With PBEsol, we obtain for wz-AlN:Zn,Zr with 8.33% Zn and 8.33% Zr as percentages of all cation sites ((0001) film, +2% epitaxial strain, one Al40Zn4Zr4N48 SQS supercell, single-domain state) (remark: not checked against measurements) an e33 of 2.38 C/m², an e31 of -0.58 C/m², an e15 of -0.21 C/m² and a piezoelectric modulus e31,f of a laterally clamped film of -1.68 C/m².
With PBE0-D3(BJ)//ωB97X-D3(BJ), we obtain for the gas-phase dissociative ionization e⁻ + BF3(NCMe) → BF2(NCMe) + F⁺ + 2 e⁻ (NCMe: acetonitrile) (remark: not checked against measurements) a minimum energy thermochemically required for the reaction at 0 K of 23.01 eV.
With RPBE//r2SCAN+rVV10, we obtain for the removal of one surface atom as InCl(g) on initially bare InP(110), after adsorbing 12.2 Cl per nm² (1.47 nm² cell) (remark: not checked against measurements; a rebuilt layer, which a real surface needn't reach; an upper bound) an energy cost of removal at the easiest site found, with any ligands abstracted from the surface of 0.99 eV.
Calculations on dissociative electron ionisation of an isolated IrH(CO)4 molecule into Ir(CO)4⁺, atomic hydrogen and 2 outgoing electrons with B2GP-PLYP-D3(BJ)//ωB97X-D3(BJ) (remark: not checked against measurements) yield a minimum energy thermochemically required for the reaction at 0 K of 9.95 eV.
Calculations on the gas-phase dissociation ZrCl(NMe2)⁻ → ZrCl + NMe2⁻ with ωB97M-V//ωB97X-D3(BJ) (remark: not checked against measurements; a ground state's spin is unsure) yield a dissociation energy (T = 0 K) of 4.42 eV.
Calculations on the elementary step Co(CO)3* + * → Co(CO)2* + CO* on Co(0001) with harmonic transition-state theory on optB88-vdW//rev-vdW-DF2 (remark: the same calculation in rev-vdW-DF2 missed its lab check on barriers; the program warned about an electronic state) yield a 300 °C reverse rate constant per site at unit coverages, log10(k/s⁻¹) of 9.6.
Calculations on the surface reaction BH3_ads → BH2_ads + H_ads on Mo(110) with 8.9 × 10¹⁴ cm⁻² of preadsorbed Cl (1.12 nm² of surface per periodic cell) with harmonic transition-state theory on RPBE//rev-vdW-DF2 (remark: any barrier to entering the layer is left out) yield a decadic logarithm of the reactive sticking coefficient at 300 °C in the absence of blocking by the layer of -3.8.
Calculations on an O vacancy near the interface of an amorphous SiO2 layer on a MoS2 monolayer (a-SiO2 side, 2.7 Å from interface 1, site with 2 Si nearest neighbors) with r2SCAN+rVV10 (remark: one site in one model; shallow levels aren't counted) yield a stable charge state q for all Fermi levels in the gap of the MoS2 monolayer of 0.00 e.